Calculated properties

compound; case; method; remark; ground-state Bader charge of Mo [e]; Q_Bader of Mo (final state, incl. core-hole charge) [e]; peak-to-peak variation of the initial-state molybdenum 3d5/2 shift among like atoms [eV]
adsorbate-free Mo(110); "surface Mo atom (bonded to 10 Mo, and to O and C of the adsorbate; level with the adsorbate-free surface's top heavy atom; one of 4 alike) beside intact adsorbed dicobalt hexacarbonyl tert-butylacetylene, θ = 0.65 nm⁻²"; r2SCAN on r2SCAN+rVV10 geometries; partly dissociated, with a bond stretched by over 18%; 0.32; -0.13; 0.22